First-principles data

Q: What does optB88-vdW//rev-vdW-DF2 give for Ru(CH2CHCHCH2)(PhEt) adsorbed on Ru(0001) precovered with 10.1 H per nm² (1.59 nm² cell, PhEt: ethylbenzene) (remark: the same calculation in rev-vdW-DF2 missed its lab check on clean surfaces; an adsorbate's ring lies on the surface, and has nearly left its metal; a bond is so stretched that an adsorbate may be little more than its pieces; the search may have missed a lower arrangement of the layer)?
A: The change in adsorbate binding energy from the clean surface (positive = weakened, negative = strengthened) is 0.66 eV.